compound; symmetry; system; method; remark; result
tetragonal AlIn₂Zr; I4/mmm; -; PET-OMat-S (machine-learned potential); -; frequency of the lowest Γ-point optical mode (negative values denote imaginary frequencies) 91.28 1/cm
triclinic Cd₈PS₅Te₂; P1; short dopant–dopant distance; DFT (r2SCAN); -; shortest P···P pair distance d_min 3.882 angstrom
pyrite-type GeN₂; -; Mg_Ge, Mg doping level: 25%; DFT-PBEsol; doubtful; "net magnetic moment of the simulation cell (spin only) 0.428 μ_B; largest atomic spin magnetic moment 0.029 μ_B"
monoclinic AlFr₂Sb₂; C2/c; neutral Al_Sb, 30 atoms/cell; DFT (r2SCAN); -; density of states within about 0.4 eV of the Fermi energy 0.543 states/eV per atom
kaliochalcite (Cu₂H₃KO₁₀S₂); -; -; WC; -; largest atomic spin magnetic moment 0.604 μ_B
trigonal N₅NbTa₂V₂; P3m1; neutral vanadium-on-Ta antisite defect (site 1 of 2), pure-element reservoirs, 40-atom supercell; r²SCAN+D3(BJ)-ATM; -; formation energy E_f 0.02 eV
tetragonal Au₈V; I4/mmm; -; DFT (r2SCAN); not the ground state; "density of states within about 0.2 eV of the Fermi energy 0.550 states/eV per atom; spin polarization around the Fermi energy 31.34 %; largest atomic spin magnetic moment 2.631 μ_B"
(100) monoclinic AgF₆FeK surface; C2; slab thickness = 11.8 Å; hybrid DFT (HSE06); -; computed energy gap 2.42 eV